Computed values

monoclinic KCuScSe3 (space group P21/m, no. 11) by r2SCAN+rVV10 -> cell volume per atom 24.7 Å^3/atom
LaNi4Si4 (space group I4/m) by r2SCAN -> Si 3p orbital occupancy per atom 2.9, barycentre of the filled part of the Si 3p band referenced to the Fermi energy -4.63 eV
tetragonal RaCoCm2S5 (space group I4/mcm, no. 140) by r2SCAN -> enthalpy of formation -1.91 eV per atom
tetragonal Ni2PdGa2 (space group P4/mbm, no. 127) by r2SCAN -> perceptual lightness L* 73, CIELAB a* 3, colour coordinate b* 2, CIE 1976 a,b chroma 3
monoclinic Mg2RuZn6 (space group C2/m, no. 12) by r2SCAN -> perceptual lightness L* 82, CIELAB a* 2, colour coordinate b* -2, CIE 1976 a,b chroma 3
hexagonal Pd6Sn2Te (space group P-62m, no. 189) by r2SCAN -> elastic constant C11 209 GPa, elastic constant C12 136 GPa, elastic constant C13 109 GPa, elastic constant C33 138 GPa, elastic constant C44 38.4 GPa
rhombohedral Ba2Au15Sn2 (space group R-3m, no. 166), Mössbauer hyperfine parameters of 119Sn by r2SCAN -> Sn Mössbauer shift δ (w.r.t. CaSnO3 or SnO2) 2.48 mm/s, Sn quadrupole splitting 1.78 mm/s, electric field gradient (EFG) Vzz at tin nuclei -21.5 ×10²¹ V/m², quadrupole asymmetry parameter for tin 0.00
tetragonal Cs2(N3)Br (space group P4/mbm, no. 127) by r2SCAN+rVV10 -> basal-plane hole effective mass 2.5 mₑ